r2SCAN + Boltzmann transport with a constant mean free path gives InZr3 [Pm-3m] (r2SCAN structure) (remark: this method missed its lab check) an ordinary RH (295 K, B → 0) of 3.67 ×10⁻¹⁰ m³/C.

harmonic transition-state theory on optB88-vdW//rev-vdW-DF2 gives the reaction MoO2Cl2* + Si* → MoO2Cl* + SiCl* on Mo(110) precovered with 10.7 Si per nm² (1.12 nm² cell) (remark: the same calculation in rev-vdW-DF2 missed its lab check on clean surfaces' barriers; an adsorbed state may be short-lived; the surface itself rearranges; may be too fast, as any rise to the separated fragments isn't counted) a base-10 logarithm of the per-site forward rate constant in s⁻¹ at 200 °C and unit coverages of 4.1, a base-10 logarithm of the per-site forward rate constant in s⁻¹ at 300 °C and unit coverages of 5.6 and a base-10 logarithm of the per-site forward rate constant in s⁻¹ at 400 °C and unit coverages of 6.7.

r²SCAN gives wurtzite GaN with 25% Zn and 12.5% Nb on the cation sublattice (stress-free, one quasi-random Ga30Zn12Nb6N48 cell) (remark: not checked against measurements) a thickness coupling coefficient kt² of 2.5 %.

B3LYP-D4/C-PCM with 12 explicit outer waters predicts that the aqueous species In(C2H6O7P2)(H2O)4⁺ (octahedral, singlet, ligand bound by 2 phosphoryl O, protonated at alcohol O and phosphoryl O ×2; ligand, in any protonation state: 1-hydroxyethane-1,1-diphosphonate) has a mean In–O_phosphoryl distance of 2.181 Å, a ⟨r(In–OH2)⟩ of 2.179 Å, a hydrogen-bond number NHB (donor: solute, acceptor: outer waters) of 8 and a number of hydrogen bonds accepted from outer-sphere water molecules of 3.

r2SCAN+rVV10 gives tetrakis(dimethylamido)hafnium adsorbed on a full inhibitor layer of acetic acid (bound by AcOH + OH* → C2H3O2* + H2O; 4.5 per nm²), less one molecule per cell, on monoclinic ZrO2(-111), hydroxylated (4.5 bridging OH per nm²) (1.33 nm² cell) (remark: not checked against measurements) a non-dissociative adsorption energy (negative if bound) of -1.09 eV.

optB88-vdW//rev-vdW-DF2 predicts that I2 adsorbed on Si-terminated hexagonal MoSi2(10-11) (remark: the same calculation in rev-vdW-DF2 missed its lab check on binding energies; some starts fell apart, so it may be short-lived) has an adsorption Gibbs free energy ΔG_ads(T, p) at T = 200 °C and p = 10 Pa, harmonic approximation of 0.17 eV, an adsorption Gibbs free energy ΔG_ads(T, p) at T = 300 °C and p = 10 Pa, harmonic approximation of 0.40 eV and an adsorption Gibbs free energy ΔG_ads(T, p) at T = 400 °C and p = 10 Pa, harmonic approximation of 0.63 eV.

ωB97X-D3(BJ) predicts that the reaction of MoO2Br2 with HI to form MoO2BrI and HBr in the gas phase has a R_Mo–Br (reacting bond in reactant 1) of 2.38 Å, a first-reactant Mayer bond order for the Mo–Br bond that undergoes reaction of 1.03, a Hirshfeld charge q_Mo in reactant 1 of 0.83 e, a length of the reacting H–I bond in the second reactant of 1.61 Å and a H-I Mayer BO (reacting bond, reactant 2) of 0.99.

r²SCAN gives CaSi2 [R-3m] (remark: not checked against measurements) an energy of formation of a Schottky defect per formula unit in the dilute limit of 2.96 eV, an exchange antisite (AB + BA) formation energy, defects far apart of 5.96 eV, a Ca Frenkel pair formation energy for well-separated defects of 4.95 eV and a Si Frenkel pair formation energy for well-separated defects of 3.40 eV.